Formula, System, Theory, Remark, Average length of the bonds undergoing the stretching vibration [Å]
α-cristobalite SiO2(101) with a single-silanol density of 4.9 nm⁻², "band of the O-H stretch of hydrogen-bonded OH bonded to Si (the higher in wavenumber of 2 such; one mode per cell) at the reacting site after the step O-H* + Hf(OiPr)4 → O-Hf(OiPr)3* + iPrOH, 1.6 nm² supercell", rev-vdW-DF2, the product may have lower forms, 0.990